Ni₃Rh₃IrMo (P-4m2, No. 115) by r²SCAN -> density of states within about 0.4 eV of the Fermi level 1.370 states/eV per atom
RuMo₈(110) surface (I4/mmm, No. 139), thickness t = 19.8 Å by HSE -> density of states within about 0.2 eV of the Fermi level 0.679 states/eV per atom
AlTe (C2/m) by HSE06+D3(BJ) -> bulk modulus 31 GPa
AlTaZrC(10-10) surface (P6₃mc, No. 186), thickness t = 13.7 Å by r²SCAN -> surface energy 2.75 J/m2
ScBi3O6 (P21/c), (010) surface, 9.2 Å film by r2SCAN+rVV10 -> ionization potential 5.57 eV
Al₂InNAs₂ (P3m1, No. 156) by GGA-PBEsol (remark: without LO-TO splitting) -> highest zone-center phonon 670 cm-1
Mg2TeO5 (C2/c), Sb substituting for Mg, 1 in 12 by HLE16 -> net spin moment of the cell 0.999 μB, largest spin moment on one atom 0.214 μB
IrCr₃ (Pm-3n, No. 223), lead substitutional on iridium, site fraction 1/8 by HSE (remark: doubtful: it includes the strain energy of another functional's geometry) -> substitution energy 2.81 eV
InMg₂Ca₈(010) surface (Imm2, No. 44), thickness t = 8.8 Å by r²SCAN -> work function 2.87 eV
Sc3RhGaAl2Ge2 (Amm2) by HSE -> volume 17.3 Å³/atom
TaMnCo2 (Fm-3m), (110) surface, 6.2 Å film by r2SCAN+rVV10 -> surface energy 3.12 J/m2
FeWBaP₂(100) surface (I-4m2, No. 119), thickness t = 5.8 Å by PBEsol+SOC -> surface energy 1.59 J/m2
ZrHf₂ScN₄ (P2/m, No. 10) by r2SCAN-L -> density of states within about 0.4 eV of the Fermi level 0.292 states/eV per atom
ordered ZnS₀.₆₂₅Se₀.₃₇₅ (Pmm2, No. 25), neutral antisite selenium on the sulfur sublattice (site 3 of 3), 32-atom host supercell, chemical potentials taken from the elemental phases by PBEsol+D3(BJ) -> formation energy 0.86 eV
AlPt₅(110) surface (P4/mmm, No. 123), thickness t = 7.9 Å by HSE -> calculated band gap 0.00 eV
MnCo3Ga2 (Cmmm), neutral Ga-on-Mn antisite, 24-atom cell, from the pure elements by MACE-MPA-0 (machine-learned potential) -> formation energy -0.44 eV
MnTa₄(101) surface (I4/m, No. 87), thickness t = 8.6 Å by GGA-PBEsol -> calculated band gap 0.00 eV
ZnAuPdMg(110) surface (F-43m, No. 216), thickness t = 11.1 Å by HSE -> calculated band gap 0.00 eV
InCu₅(100) surface (Cmmm, No. 65), thickness t = 7.6 Å by r²SCAN -> surface energy 1.38 J/m2
rutile germanium dioxide (P4₂/mnm, No. 136), phosphorus substitutional on germanium, site fraction 1/16 by GGA-PBEsol -> substitution energy 1.06 eV
Ag₃CuCs₄O₄ (Fmm2, No. 42) by RS-DDH -> calculated band gap 3.47 eV
CrSi (chromium monosilicide) (P4/nmm, No. 129), (101) facet, thickness t = 10.3 Å by SCAN+rVV10 -> density of states within about 0.2 eV of the Fermi level 0.393 states/eV per atom
VTi₃C₂N₂(010) surface (Cm, No. 8), thickness t = 7.4 Å by BEEF-vdW -> density of states within about 0.2 eV of the Fermi level 0.485 states/eV per atom
ordered Sn₀.₅Ge₀.₅S₂ (I-4, No. 82) by DFT-LDA (remark: doubtful: it relaxed to a cell whose proportions differ from the given one's by over 8%) -> calculated band gap 1.71 eV